Calculations on NbHf$_2$S$_3$Te$_3$ [P3m1] with HSE12s yield an electronic DOS in a window of about ±0.4 eV centered on the Fermi energy of 0.349 states/eV per atom.
With optB86b-vdW, we obtain for a neutral Mo-on-Zr antisite in MoZrSeTe$_3$ [P3m1] (cell size N$_{atoms}$ = 24) an electronic DOS in a window of about ±0.4 eV centered on the Fermi energy of 0.446 states/eV per atom.
With r2SCAN+rVV10, we obtain for an Ag atom occupying a Pd lattice site in PdCoLa$_2$C [P4/mmm] (on 1 of 6 sublattice sites) an electronic DOS in a window of about ±0.4 eV centered on the Fermi energy of 0.510 states/eV per atom.
Calculations on W$_3$IrO$_8$ [Immm] with SCAN yield an electronic DOS in a window of about ±0.4 eV centered on the Fermi energy of 0.457 states/eV per atom.
Calculations on Ga$_2$Ti$_6$C [P$\bar{6}$2m] with r2SCAN+D3(BJ)+SOC yield an electronic DOS in a window of about ±0.4 eV centered on the Fermi energy of 0.765 states/eV per atom.
With MS2, we obtain for Cu substituting for Ni (site 3 of 4) in RuNi [P3m1] (25% Cu) an electronic DOS in a window of about ±0.4 eV centered on the Fermi energy of 1.078 states/eV per atom.
With HSE12s, we obtain for PdV$_3$N [R$\bar{3}$m] an electronic DOS in a window of about ±0.4 eV centered on the Fermi energy of 0.664 states/eV per atom.
Calculations on a neutral Au-on-Al antisite (5-fold site) in BaAuAl6 [P4/mmm] (32-atom cell) with r2SCAN yield an electronic DOS in a window of about ±0.4 eV centered on the Fermi energy of 0.252 states/eV per atom.
Calculations on a Cd atom occupying a Mn lattice site in AlFeMnMo [F$\bar{4}$3m] (on 1 of 8 sublattice sites) with OFR2 yield an electronic DOS in a window of about ±0.4 eV centered on the Fermi energy of 0.457 states/eV per atom.
Calculations on ZnCu$_9$Au$_3$Ba$_6$As$_{11}$ [C222] with HSE06 yield an electronic DOS in a window of about ±0.4 eV centered on the Fermi energy of 0.277 states/eV per atom.
Calculations on CuRuO$_4$ [Pnc2] with PBEsol yield an electronic DOS in a window of about ±0.4 eV centered on the Fermi energy of 0.582 states/eV per atom.
With LDA, we obtain for a neutral C interstitial in Co$_3$CaB$_2$ [P6/mmm] (cell size N$_{atoms}$ = 36) an electronic DOS in a window of about ±0.4 eV centered on the Fermi energy of 0.516 states/eV per atom.
With r2SCAN+SOC, we obtain for Ir$_4$WTa$_3$ [Pmmm] an electronic DOS in a window of about ±0.4 eV centered on the Fermi energy of 0.618 states/eV per atom.
With r2SCAN, we obtain for a Hf atom occupying a vanadium lattice site (13-fold site) in V$_2$P [Pnma] (on 1 of 16 sublattice sites) an electronic DOS in a window of about ±0.4 eV centered on the Fermi energy of 0.719 states/eV per atom.
Calculations on RhMnHf$_2$ [P4/mmm] with r2SCAN yield an electronic DOS in a window of about ±0.4 eV centered on the Fermi energy of 0.346 states/eV per atom.
Calculations on V$_3$TaTe$_8$ [P$\bar{6}$m2] with HSE06+D3(BJ) yield an electronic DOS in a window of about ±0.4 eV centered on the Fermi energy of 0.306 states/eV per atom, a near-E$_F$ spin polarization of 22.76 % and a largest local magnetic moment (spin contribution) of 1.705 Bohr magnetons.